Calculated properties

compound, symmetry, case, theory, density of electronic states g(E) within roughly 0.4 eV on either side of the Fermi level [states/eV per atom]
Zr3Nb5C4N4, P1, "neutral Zr vacancy (next to 4 C and 2 N), 32-atom cell", rev-vdW-DF2, 0.354